Calculated properties

compound, space group, method, total magnetic moment per atom [μB/atom]
MgPtF6, "Fm-3m, no. 225", DFT (r2SCAN), 0.00
2H-silicon carbide, -, r2SCAN+rVV10, 0.00